At the GGA-PBEsol level, an Ag_Rh center in ScMnRh2 in P4/mmm, tetragonal (on 1 of 16 sublattice sites) shows an electronic DOS in a window of about ±0.4 eV centered on the Fermi energy of 0.493 states/eV per atom, a near-EF spin polarization of 30.14 %, a cell spin magnetic moment of 34.99 μ_B and a highest spin magnetic moment among all atomic sites of 3.741 μ_B.
According to r2SCAN+rVV10, a Be_Fe center (site 1 of 2) in Fe3O4 in Amm2, orthorhombic (on 1 of 18 sublattice sites) has an electronic DOS in a window of about ±0.4 eV centered on the Fermi energy of 0.221 states/eV per atom, a near-EF spin polarization of 0.98 %, a cell spin magnetic moment of 4.021 μ_B and a highest spin magnetic moment among all atomic sites of 3.920 μ_B.
According to r²SCAN, a neutral Ge-on-Ti antisite (10-fold site) in Ti4ZnGe7 in I-4m2 (48-atom cell) has an electronic DOS in a window of about ±0.4 eV centered on the Fermi energy of 0.399 states/eV per atom.
According to HSE, a Va_Al (q = 0) center (next to 5 Cu and 3 Ru) in RuCu8Al3 in P3m1, trigonal (calculated in a cell of 48 atoms) has an electronic DOS in a window of about ±0.4 eV centered on the Fermi energy of 0.285 states/eV per atom.
According to GGA-PBEsol, a P_O center (next to 1 Hf and 2 Nb) in HfNb2VO8 in Cmmm, orthorhombic (on 1 of 16 sublattice sites) has an electronic DOS in a window of about ±0.4 eV centered on the Fermi energy of 0.406 states/eV per atom, a near-EF spin polarization of 67.74 %, a cell spin magnetic moment of 4.565 μ_B and a highest spin magnetic moment among all atomic sites of 1.468 μ_B.
At the r²SCAN level, Nb2CN in P-6m2, hexagonal shows an electronic DOS in a window of about ±0.4 eV centered on the Fermi energy of 0.380 states/eV per atom.
At the r²SCAN level, a Va_Ni (q = 0) center (next to 2 In, 6 Ni, 2 Sb and 1 Sn) in Ni6In2SnSb in Pmm2, orthorhombic (calculated in a cell of 30 atoms) shows an electronic DOS in a window of about ±0.4 eV centered on the Fermi energy of 0.573 states/eV per atom.
According to r²SCAN, a Cu_Ag center in Ca2Pd2Ag in C2/m, monoclinic (on 1 of 6 sublattice sites) has an electronic DOS in a window of about ±0.4 eV centered on the Fermi energy of 0.329 states/eV per atom.